First-principles data

Formula  Space group  Case  Theory  Result
hexagonal BN  -  defect pair of Mg at the B position and a vacant N site, measured cell parameters, net charge +1, electron spin 1/2, defect symmetry close to Cs  DFT-HSE06  net spin on all the B atoms 0.03 electrons; net spin on all the Mg atoms 0.00 electrons; net spin on all the N atoms 0.97 electrons
3C-CSi  F-43m, no. 216  defect pair of B at the C position and N at the C position, polytype 3C, defect charge +1, total spin 1/2, point group close to Cs  DFT-HSE06  net spin on all the B atoms 0.32 electrons; net spin on all the C atoms 0.47 electrons; net spin on all the N atoms 0.00 electrons; net spin on all the Si atoms 0.20 electrons